Q: What does PET-OMat-S (machine-learned potential) give for Ga3Al3N5P [Pmm2] (-0.5% uniaxial strain along [010])?
A: The energy relative to the unstrained cell is 0.205 meV/atom and the uniaxial stress, positive in tension is -1.071 GPa.

Task: estimate the PET-MAD-S 1.6+D3(BJ) (machine-learned potential) result for rhombohedral Bi₆GeTe₁₀ [R3̄m, rhombohedral] (-3.6% biaxial strain in the (0001) plane).
Answer: energy relative to the unstrained cell 17.18 meV/atom and mean in-plane stress, positive in tension -2.347 GPa

Q: What does PET-OMat-S (machine-learned potential) give for C15 uranium dialuminide (+2.4% uniaxial strain along [001], other dimensions held)?
A: The energy relative to the unstrained cell is 6.388 meV/atom and the uniaxial stress, positive in tension is 4.312 GPa.

Q: What does SevenNet-0 (machine-learned potential) give for σ-AlTa₂ [P4₂/mnm, tetragonal] (+2.4% biaxial strain in the (001) plane)?
A: The energy relative to the unstrained cell is 14.84 meV/atom and the mean in-plane stress, positive in tension is 5.767 GPa.

Task: estimate the PET-OMat-S (machine-learned potential) result for rhombohedral Be₂HgSe₅Zn₂ [R3m, rhombohedral] (+0.75% uniaxial strain along [11-20]).
Answer: energy relative to the unstrained cell 0.259 meV/atom and uniaxial stress, positive in tension 0.505 GPa

Q: What does EAM (force field) give for dhcp aluminum [P6₃/mmc, hexagonal] (+2.25% biaxial strain in the (0001) plane)?
A: The energy relative to the unstrained cell is 6.177 meV/atom and the mean in-plane stress, positive in tension is 2.661 GPa.

Task: estimate the DFT-PBEsol result for Cd2Ge3O8 [C2/m] (-1.2% uniaxial strain along [100]).
Answer: energy relative to the unstrained cell 0.903 meV/atom and uniaxial stress, positive in tension -1.998 GPa

Q: What does SevenNet-l3i5 (machine-learned potential) give for monoclinic Cu₂HgS₂SeSiTe [Cm, monoclinic] (+3% uniaxial strain along [001])?
A: The energy relative to the unstrained cell is 2.922 meV/atom and the uniaxial stress, positive in tension is 1.431 GPa.

Task: estimate the PET-OMat-S (machine-learned potential) result for α-strontium aluminate (-1% biaxial strain in the (010) plane).
Answer: energy relative to the unstrained cell 1.330 meV/atom and mean in-plane stress, positive in tension -1.509 GPa

Task: estimate the DFT-PBEsol result for rhombohedral Bi [R-3m] (+1.5% uniaxial strain along [11-20], other dimensions held).
Answer: energy relative to the unstrained cell 1.724 meV/atom and uniaxial stress, positive in tension 1.112 GPa

Q: What does SevenNet-l3i5 (machine-learned potential) give for ZrGeO4 [I41/a] (+2.25% shear strain between [100] and [001])?
A: The energy relative to the unstrained cell is 1.108 meV/atom and the shear stress is 1.453 GPa.

Q: What does PET-OMat-S+D3(BJ) (machine-learned potential) give for monoclinic TiS₃ (titanium trisulfide) [P2₁/m, monoclinic] (+1.8% shear strain between [100] and [010])?
A: The energy relative to the unstrained cell is 0.618 meV/atom and the shear stress is 0.604 GPa.

Task: estimate the DFT-PBEsol result for rhombohedral Ge₂Si₃Sn₂ [R3m, rhombohedral] (+1.6% biaxial strain in the (0001) plane).
Answer: energy relative to the unstrained cell 5.122 meV/atom and mean in-plane stress, positive in tension 2.174 GPa

Task: estimate the CHGNet 0.3.0 (machine-learned potential) result for Ti2HfMoC4 [C2/m] (+1.5% biaxial strain in the (001) plane).
Answer: energy relative to the unstrained cell 5.743 meV/atom and mean in-plane stress, positive in tension 5.479 GPa

Task: estimate the MACE-MPA-0 (machine-learned potential) result for orthorhombic AlGaHgNi₃ [Pmmm, orthorhombic] (+1% biaxial strain in the (001) plane).
Answer: energy relative to the unstrained cell 1.002 meV/atom and mean in-plane stress, positive in tension 1.186 GPa

Q: What does PET-MAD-S 1.6 (machine-learned potential) give for LiNbO3-type magnesium titanate (+2% biaxial strain in the (0001) plane, other dimensions held)?
A: The energy relative to the unstrained cell is 10.66 meV/atom and the mean in-plane stress, positive in tension is 7.939 GPa.

Q: What does hybrid DFT (HSE06) give for monoclinic ordered Y₂Se₀.₅Te₂.₅ [C2/m, monoclinic] (-1.2% biaxial strain in the (010) plane)?
A: The energy relative to the unstrained cell is 2.230 meV/atom and the mean in-plane stress, positive in tension is -0.890 GPa.

Q: What does DFT-PBEsol give for K2In2S3Te [C2] (+2% biaxial strain in the (010) plane, other dimensions held)?
A: The energy relative to the unstrained cell is 3.751 meV/atom and the mean in-plane stress, positive in tension is 0.967 GPa.

Task: estimate the PET-MAD-S 1.6 (machine-learned potential) result for InGa4N2As3 [R3m] (+2.4% uniaxial strain along [11-20], other dimensions held).
Answer: energy relative to the unstrained cell 3.759 meV/atom and uniaxial stress, positive in tension 2.582 GPa

Q: What does DFT (r2SCAN) give for trigonal AlAs₄Ga₅Sb₂ [P3m1, trigonal] (-1.2% biaxial strain in the (0001) plane)?
A: The energy relative to the unstrained cell is 3.591 meV/atom and the mean in-plane stress, positive in tension is -1.920 GPa.

Task: estimate the r2SCAN+D3(BJ) result for hexagonal F₄O₂Os [P6₁, hexagonal] (+1% biaxial strain in the (0001) plane).
Answer: energy relative to the unstrained cell 0.285 meV/atom and mean in-plane stress, positive in tension 0.338 GPa

Task: estimate the MACE-MPA-0 (machine-learned potential) result for B2 MnNi (+0.5% biaxial strain in the (001) plane).
Answer: energy relative to the unstrained cell 0.264 meV/atom and mean in-plane stress, positive in tension 0.685 GPa

Task: estimate the hybrid DFT (HSE06) result for SC16 gallium arsenide (-1.5% uniaxial strain along [111]).
Answer: energy relative to the unstrained cell 1.964 meV/atom and uniaxial stress, positive in tension -1.926 GPa

Q: What does rMS-RPBEl give for rock-salt tin selenide (+0.75% biaxial strain in the (111) plane)?
A: The energy relative to the unstrained cell is 0.685 meV/atom and the mean in-plane stress, positive in tension is 0.587 GPa.